When AlBr2I [C2/m] is calculated with r2SCAN+D3(BJ), the electron effective mass m* is 0.98 m0.